{"formula": "bare Mo(110)", "case": "band of the C-H stretch of CH bonded to two C and Co (the higher in wavenumber of 2 such; 3 modes per cell) at the reacting site after the step CoCp(CO)2 → Co(C5H5)(CO)* + CO*, 1.1 nm² cell", "xc": "DFT-PBEsol", "remark": "not checked against measurements; the product may have lower forms", "absolute IR intensity A per cell (E-field perpendicular to the surface) [km/mol]": 0.4}
{"formula": "hydroxylated α-Al2O3(0001), with 15.3 bridging OH per nm²", "case": "ordered monolayer of the aminosilane C10H16F9NSi (O-H* + R-SiMe2(NMe2) → O-SiMe2R* + HNMe2, R = 1H,1H,2H,2H-perfluorohexyl), 2.04 molecules per nm², 2 per cell", "xc": "r2SCAN+rVV10 on rev-vdW-DF2 geometries", "remark": "not checked against measurements", "monolayer formation energy per molecule from the uncoated substrate and the vapor (negative values favorable) [eV]": -0.81}
{"formula": "HfZrO4", "sg": "Pc", "case": "Ta on Hf's site, polar orthorhombic phase, Hf and Zr in alternate (001) planes, charge -1, spin 1, about C1 symmetry, nucleus: Zr with 7 O at 2.05 to 2.33 Å, 3.36 Å from the atom with the most spin", "xc": "hybrid DFT (HSE06)", "remark": "not checked against measurements", "C_Q(⁹¹Zr) [MHz]": 19.0, "EFG asymmetry parameter η": 0.77}
{"formula": "intermetallic Pt₂Al₃", "sg": "#164", "case": "N interstitial, with one Pt atom displaced off-site", "xc": "RPBE + defect scattering theory", "remark": "not checked against measurements; less reliable, as a host atom has left its site; spin-orbit coupling would change it", "orientationally averaged specific residual resistivity (dilute limit) [μΩ cm per at.%]": 42.3}
{"formula": "vitreous HfSiO₄", "case": "reaction Hf-O + HBr → Hf-Br + H-O of one molecule with one Hf-O bond, at one representative 2.11 Å Hf–O bond, attacked Hf coordinated by 6 O, leaving O by 1 Si and 2 Hf at 92° and 135° to that bond", "xc": "r2SCAN on r2SCAN+rVV10 geometries", "remark": "not checked against measurements; a learned potential made the glass; the search is unsure in glasses with a metal", "relative energy ΔE of the reactant complex (free gas + empty glass = 0) [eV]": 1.90}
{"formula": "Al-Ta co-doped m-HfO₂ (P21/c), 6.25 cat% Al and 6.25 cat% Ta", "case": "epitaxially strained to the (001) plane of the polar phase at 0% biaxial strain, in its own lowest-energy orientation, single Hf₂₈Al₂Ta₂O₆₄ SQS", "xc": "HSE06 on r2SCAN+rVV10 geometries", "remark": "not checked against measurements", "HOMO energy relative to the polar Pca2_1 film, anion-aligned [eV]": -0.03, "conduction-band offset relative to the polar Pca21 film (anion-aligned) [eV]": -0.14}
{"formula": "Zn₂SnO₄ (zinc orthostannate)", "sg": "#91", "case": "Ti dopant on a Zn site, site 4a, first coordination shell 6 × O, average site–O distance 2.13 Å", "xc": "r2SCAN with HSE06 band edges + a polaron self-interaction correction", "remark": "such peaks were too low in GaN; this method missed its lab check on levels", "emission maximum assuming radiative hole capture by a center of charge +1 [eV]": 1.64}
{"formula": "amorphous multicomponent oxide with In, Ga and Zn cations in a mole ratio of 2:3:1", "case": "Ga atom (bonded to 5 O; 3.27 Å from the defect) at interstitial H (charge -1; as a hydroxyl; nearest metals Zn at 2.4 Å, Zn at 2.5 Å, In at 2.6 Å, Ga at 2.9 Å and Ga at 3.3 Å)", "xc": "LAK on r2SCAN geometries", "remark": "such values missed their lab check; a learned potential made the glass; metals trap two of the electrons, and in HSE06 such forms are almost never as stable as charge +1; includes a lasting rearrangement of the glass", "quadrupole interaction constant C_Q of the ⁷¹Ga nucleus [MHz]": -9.8}
{"formula": "cubic diamond (carbon)", "case": "complex of a N substitutional and a monovacancy, spin magnetic moments of 0 and 1 μB in charge states +1 and 0, respectively", "xc": "DFT (r2SCAN)", "remark": "may be a broken-symmetry spin state; such values missed their lab check", "reorganisation energy λ for q = +1, starting at the q = 0 equilibrium geometry [eV]": 0.11, "Huang–Rhys factor S for relaxation in charge state +1 from the geometry of charge state 0": 1.4, "accepting-mode phonon energy ħΩ for charge state +1, along the +1/0 configuration coordinate [meV]": 84, "reorganisation energy λ for q = 0, starting at the q = +1 equilibrium geometry [eV]": 0.12, "Huang–Rhys factor S for relaxation in charge state 0 from the geometry of charge state +1": 1.4, "accepting-mode phonon energy ħΩ for charge state 0, along the +1/0 configuration coordinate [meV]": 87}
{"formula": "AlN(101̄0) clean surface", "case": "reaction H2 → H* + H* (dissociative adsorption), lateral cell area of 0.93 nm²", "xc": "r2SCAN+rVV10", "remark": "not checked against measurements", "precursor-state adsorption energy before reaction (negative = bound) [eV]": -0.28, "energy of reaction, from isolated reactants to product [eV]": -1.37, "energy of the product at the best site found, relative to the separated reactants [eV]": -1.70}
{"formula": "Ni(CH₂CHCH₂)₂(ads) → Ni(CH₂CHCH₂)(ads) + CH₂CHCH₂(ads) on the Si-terminated (111) surface of NiSi₂ at a CH₂CHCH₂ precoverage of 5.2 nm⁻²", "case": "lateral cell area: 1.15 nm²", "xc": "r2SCAN+rVV10//rev-vdW-DF2", "remark": "the same calculation in rev-vdW-DF2 missed its lab check on clean surfaces' barriers; the layer has a lower arrangement that the search missed; the layer rearranges into a higher form than its reference, and a lower one may exist; the search may have missed a lower arrangement of the layer; it binds differently on the clean surface", "ΔE_TS relative to the clean surface (gas-phase reference for both) [eV]": 3.01}
{"formula": "Ca-substituted polar orthorhombic HfO₂ with Ca on 6.25% of cation sites and 3.12% of the O sites vacant to compensate it", "case": "ε = 0% (biaxial), (111) film, Hf₃₀Ca₂O₆₂ SQS supercell, uniform P reversal along the tetragonal-mediated path", "xc": "DFT (r2SCAN)", "remark": "not checked against measurements; the tetragonal structure is distorted", "switching barrier E_b [meV per formula unit]": 54.9, "E_reversed − E_initial (dopants fixed in place) [meV per formula unit]": 40.8, "spontaneous polarization P_s (half the switched charge along c) [μC/cm2]": 43.4}
{"formula": "amorphous indium gallium oxide with an atomic In:Ga ratio of 1:5", "case": "In atom (bonded to 6 O; 3.65 Å from the defect) at an O vacancy (charge 0; the missing O was bonded to 3 Ga; nearest metals Ga at 1.5 Å, Ga at 1.8 Å, Ga at 2.4 Å, Ga at 2.9 Å and In at 3.6 Å)", "xc": "LAK on r2SCAN geometries", "remark": "such values missed their lab check, which had only other elements; a learned potential made the glass", "quadrupole coupling constant C_Q of ¹¹⁵In [MHz]": -123}
{"formula": "OH-terminated m-ZrO₂(1̄11) (4.5 bridging OH nm⁻²)", "case": "F atom (bonded to Zr of the surface) of intact adsorbed ClF3, surface coverage 0.75 nm⁻²", "xc": "HSE06 ΔSCF on r2SCAN+rVV10 geometries", "remark": "its lab check passed, but had no case like this; at best metastable, as a reacted form is lower", "F 1s BE (vs. E_vac of the adsorbate-free surface, one-point calibration to experiment) [eV]": 688.68}
{"formula": "C-substituted perovskite SrZrO₃ (1 C on Zr sites per 8 formula units)", "case": "zero stress, P1, pseudocubic a ≤ b ≤ c", "xc": "DFT-PBEsol", "remark": "not checked against measurements", "lattice parameter a [Å]": 4.080, "cell parameter along the b axis [Å]": 4.081, "c [Å]": 4.099, "cell volume divided by the number of formula units [Å3]": 68.22, "average bond angle at anions shared by neighboring octahedra [deg]": 153.3, "largest absolute difference between a cell angle and 90° [deg]": 1.2}
{"formula": "outward migration of F at the Si-terminated (111) face of C54-phase TiSi₂", "case": "axes a < b < c, the most weakly bound atom of an adsorbed layer of 4.4 F atoms/nm² (3 per cell), with the others left on the surface, from its most stable site up to 2.15 Å deep to that on the surface", "xc": "rev-vdW-DF2", "remark": "not checked against measurements; the clean surface is partly reconstructed; a lower route may have been missed; the saddle leads to a state with another adatom moved; not the effective barrier, as the route passes a lower minimum that would trap the atom", "E_TS − E_IS without zero-point energy [eV]": 0.02}
{"formula": "bixbyite indium(III) oxide", "sg": "#206", "case": "complex of a native O interstitial and a native O interstitial, charge -2, C1 symmetry, local vibrational mode: the 5th highest of 5", "xc": "DFT (r2SCAN)", "remark": "may lie within the host's longitudinal optical band", "squared amplitude of the normalized mass-weighted eigenvector on one O atom at a distance of 2.64 Å from the defect O": 0.24, "mode localization (kinetic energy fraction) on the defect's O atom closest to In": 0.12, "squared amplitude of the normalized mass-weighted eigenvector on an O atom close to the defect": 0.06, "squared amplitude of the normalized mass-weighted eigenvector on one O atom at a distance of 2.63 Å from the defect O": 0.05}
{"formula": "the fifth transition state in the aqueous cleavage of the Ge-O bond of Ge(OH)F2-OSiH3 (a cluster model of SiGe's oxide) by water", "case": "3 further explicit waters, in pure water, associative path; at this point: Ge-O breaks", "xc": "B3LYP-D4/C-PCM", "interatomic distance r(Ge-O) for the bond to the departing group [Å]": 2.902, "magnitude of the imaginary vibrational frequency [cm-1]": 60}
{"formula": "CH₃C(CH₂)N adsorbed on Al/Cu-terminated η2-CuAl (001) (b < c < a axis convention)", "xc": "RPBE//rev-vdW-DF2", "remark": "the same calculation in rev-vdW-DF2 missed its lab check", "formation energy relative to CH₄(g), NH₃(g) and H₂(g) [eV]": 2.97}
{"formula": "the gas-phase ion-pair formation e⁻ + AlH2(NMe2) → AlH2⁻ + NMe2⁺ (rearranged) + e⁻", "xc": "CCSD(T)//ωB97X-D3(BJ)", "remark": "not checked against measurements", "thermochemical reaction threshold ΔE(0 K) [eV]": 8.75}
{"formula": "hydroxylated m-HfO₂(1̄11) with terminal and bridging OH coverages of 2.3 and 2.3 nm⁻²", "case": "O atom (bonded to C, and to Hf of the surface; O-C 1.27 Å, O-surface Hf 2.26 Å) of intact adsorbed Co(CO)3(NO), surface coverage 0.76 nm⁻²", "xc": "HSE06 ΔSCF on r2SCAN+rVV10 geometries", "remark": "not checked against measurements; a bond of the surface opens", "ΔBE(O 1s) vs. O bonded to C in Co(CO)₃(NO)(g) [eV]": -3.51}
{"formula": "amorphous In-Zn oxide (In:Zn = 1:2)", "case": "In atom (bonded to 5 O; 3.98 Å from the defect) at an O vacancy holding one H (charge +1; as H on metal; the missing O was bonded to 1 In and 3 Zn; nearest metals Zn at 1.9 Å, Zn at 1.9 Å, In at 2.4 Å, Zn at 2.8 Å and In at 3.0 Å)", "xc": "DFT (r2SCAN)", "remark": "such values missed their lab check, which had only other elements; a learned potential made the glass; includes a lasting rearrangement of the glass", "quadrupole coupling constant C_Q of ¹¹⁵In [MHz]": 225, "EFG asymmetry parameter η": 0.75}
{"formula": "second transition state in the aqueous oxidation of the Si-H bond of Si(SiH3)3-H (a cluster model of silicon) by HO2⁻", "case": "4 further explicit waters, etchant at 1 mol/L, multistep oxidation; at this point: H-O forms, Si-H breaks and O-O breaks", "xc": "ωB97M-V/SMD//B3LYP-D4", "remark": "probably too high, as this functional overestimates saddles with a long O-O bond", "Si-H Wiberg bond order (bond to the leaving group)": 0.59, "q_IAO(central Si) [e]": 0.38, "IAO-derived partial atomic charge on the H being displaced [e]": -0.08}
{"formula": "CuCl(110) facet", "case": "ligand transfer Cl* + Si(CH3)3(NMe2) → NMe2* + SiCl(CH3)3, which hands NMe2 to a top Cu atom (originally bonded to 3 Cl), A = 1.60 nm² per surface cell", "xc": "HSE06-D3(BJ)//r2SCAN+rVV10", "remark": "not checked against measurements; the whole slab distorted, so it may not be the real surface", "adsorption energy of the unreacted molecule (negative = exothermic) [eV]": -0.92, "energy change from the separated reactants to the products as adsorbed, desorption not included [eV]": 1.32, "reaction energy with the surface in its lowest-energy configuration found, separated reactants to separated products [eV]": 0.43}